Computed values

| Formula | Symmetry | Case | Functional | Result |
|---|---|---|---|---|
| TiIrBr6 | C2 | freestanding sheet, 1L | PBE+D3(BJ) | ⟨d_NN⟩ 2.518 Å; thickness t measured between outermost atomic centres 2.928 Å; a 6.422 Å |
| TaWMo | Fmm2 | (100) surface, 4.8 Å film | DFT-PBEsol | ⟨d_NN⟩ 2.526 Å; distance between the top and bottom atomic planes of the slab 2.999 Å; closest atom–atom distance 2.475 Å |
| (0001)-oriented ScInO3 surface | R-3 | 19.4-Å-thick slab | DFT-PBE | ⟨d_NN⟩ 2.082 Å; distance between the top and bottom atomic planes of the slab 17.30 Å; closest atom–atom distance 2.004 Å |
| PdPtS2 | - | film with its surfaces parallel to the (100) planes, t_film ≈ 9 Å, surface ∥ parent {101}_tet, O replacing the outermost S | DFT-PBE | ⟨d_NN⟩ 2.180 Å; thickness t measured between outermost atomic centres 6.445 Å; substituent–host nearest-neighbor distance in the film 2.024 Å |